SrCaCdP2 (#36) by HSE06 -> calculated band gap 1.75 eV